First-principles data

| Compound | Space group | Functional | r2SCAN+U thermal pressure coefficient at room temperature [MPa/K] |
|---|---|---|---|
| Al1 B2 Cr1 O6 | R3̄, No. 148 | r²SCAN+U | 3.13 |
| B2 Ge1 Ni1 O6 | R3̄, No. 148 | r²SCAN+U | 3.31 |
| Cs2 F6 Mo1 Na1 | Fm3̄m, No. 225 | r²SCAN+U | 3.39 |
| spinel Li₂MnCl₄ | - | r²SCAN+U | 2.93 |